| Formula | Symmetry | System | Theory | Remark | ⁴⁷Ti Fermi contact term a_iso [MHz] | Axial component of the ⁴⁷Ti hyperfine tensor, (A∥ − a_iso)/2 [MHz] | Nuclear quadrupole coupling constant CQ of ⁴⁷Ti [MHz] | Site spin magnetisation (Voronoi-cell integration) [electrons] |
|---|---|---|---|---|---|---|---|---|
| anatase TiO2 | I41/amd | Al on Ti's site, charge 0, spin 1/2, about Cs symmetry, nucleus: Ti with 6 O at 1.84 to 2.07 Å, 2.07 Å from the atom with the most spin | DD-PBE0 on HSE06 geometries | a lower, rearranged state exists | 3.04 | -0.20 | 18.0 | -0.024 |